{"compound": "trigonal Cd4SSe2Te", "space_group": "P3m1", "system": "under biaxial strain of +0.5% in the (0001) plane", "method": "HSE06", "theoretical E_g^dir [eV]": 0.656}
{"compound": "tetragonal Sr2AlTaO6", "space_group": "P4/mmm", "system": "shear strain of +3.6% between the [001] and [100] directions", "method": "HSE06", "theoretical E_g^dir [eV]": 2.944}